Computed values

formula & system & theory & remark & result \\
\hline
vacant Al site on the Al/Ni-terminated (211) facet of NiAl (structure type CsCl) & bulk-truncated surface & DFT (PBEsol) & the same calculation in r2SCAN missed its lab check on pure metals' adatoms; a lower path may exist & migration energy perpendicular to [01$\bar{1}$] 1.79 eV; Q$_{⊥}$ (E$_{f}$ + E$_{m}$) for diffusion perpendicular to [01$\bar{1}$], stoichiometric crystal at 300 °C 2.53 eV \\
bare W(110) as against amorphous SiO$_{2}$ with 4.1 × 10¹⁴ OH/cm² & initial uptake of HfCl4 after the inhibitor trimethoxy(phenyl)silane (100 Pa; a full layer wherever it stays), gas-phase precursor at a pressure of 10 Pa & transition-state theory on rev-vdW-DF2//r²SCAN+rVV10 (no better than guessing on published processes) & this method missed its lab check on sticking probabilities; first steps on ideal surfaces, not a film's selectivity; one patch of a glass that a learned potential made; the slab has a lower form; this approach missed its lab check on selectivity; uptake on W(110) may be too high & log10(R_W(110)/R_SiO$_{2}$) for uptake at 150 °C 0.1; log10(R_W(110)/R_SiO$_{2}$) for uptake at 250 °C 0.4 \\
a 3-atom Cu cluster on θ-TaN(0001), with a full layer of NH in the places of the next N & lowest form found, unreacted with the surface & r²SCAN+rVV10 & this method missed its lab check; the program warned about an electronic state; the slab's magnetism may be an artefact; an idealized termination & per-atom dissociation energy of the supported cluster into isolated adatoms 0.42 eV; E_(N−1) + E$_{1}$ − E$_{N}$ (adsorbed clusters and isolated adatom) 1.27 eV; energy per metal atom referenced to the bulk phase of the metal 1.73 eV; E$_{b}$/n relative to isolated gas-phase atoms (positive = bound) 2.41 eV \\
amorphous SiO$_{2}$ with 4.1 OH/nm² & reaction Ru(C6H6)(chd) → Ru(C6H6)* + chd (Ru(C6H6)(chd) = (benzene)(1,3-cyclohexadiene)ruthenium) at a full inhibitor layer of bis(dimethylamino)dimethylsilane (bound by SiMe2(NMe2)2 + H* → SiC4H12N* + C2H7N; 2.1 per nm²), less one molecule per cell,, slab cell with a surface area of 1.45 nm² & rev-vdW-DF2//r²SCAN+rVV10 & not checked against measurements; one patch of a glass that a learned potential made; other bonds change too; the reference layer relaxed to a lower form; the slab has a lower form & energy of the separated products relative to the separated reactants 1.47 eV \\
amorphous Al3O3N & reaction Al-N + H2O → Al-OH + H-N of one molecule with one Al-N bond, at one 1.87 Å bond picked for a low transition state, with the attacked Al bonded to 3 O and 1 N, and the leaving N to 4 Al at angles of 87°, 116° and 129° to the bond & transition-state theory on r²SCAN+rVV10 & not checked against measurements; a learned potential made the glass; other bonds change too; the search is unsure in glasses with a metal; rough, as the saddle's unstable mode wasn't resolved; the attacked bond doesn't fully break; no tunnelling or back reaction & lg r at 400 °C (reaction frequency r per bond in s⁻¹, gas uptake equilibrated at 1 bar) 2.2; lg r at 900 °C (reaction frequency r per bond in s⁻¹, gas uptake equilibrated at 1 bar) 3.3 \\
perovskite SrTiO3 with 4 Ca for Sr in 8 formula units & one quasi-random cell, (111) film at 0% biaxial strain, space group P1, pseudocubic axes a ≤ b ≤ c, single domain at 0 K and fixed strain & DFT (PBEsol) & the same calculation in r2SCAN+rVV10 missed its lab check; the perovskite cell's tilts and polarity may come from its cation order; a very soft mode makes the permittivity uncertain normal to the film; the cell is polar, so this may be a frozen ferroelectric's response; omits the quantum motion that keeps real SrTiO3 non-polar & smallest principal component of the static permittivity tensor 41.3; middle eigenvalue of the static dielectric tensor 171; static dielectric constant κ along the highest-permittivity principal axis 388 \\
amorphous oxide with a metal composition of In:Ga:Zn = 2:1:3 & O atom (bonded to 2 In, 1 Ga and 1 Zn; 3.47 Å from the defect) at an O vacancy holding two H (charge +2; as one H on metal and a hydroxyl; the missing O was bonded to 1 In and 3 Zn; nearest metals Zn at 1.7 Å, Zn at 2.2 Å, Zn at 2.2 Å, In at 2.5 Å and Zn at 3.0 Å) & LAK on r²SCAN geometries & such values missed their lab check; a learned potential made the glass & ¹⁷O quadrupole coupling constant (C_Q) -2.60 MHz \\
a shorted capacitor of wurtzite AlN (0001) between Al-ended NiAl(001) electrodes & 8 cation planes thick, CsCl-type NiAl strained to fit the film, abrupt single-domain model, planes counted from the interface that the polarization points away from & r²SCAN+rVV10 & not checked against measurements; the electrode is strained by up to 6.0% & layer-averaged cation Bader charge (cation layer 7) 2.39 e; layer-averaged cation Bader charge (cation layer 8) 2.13 e \\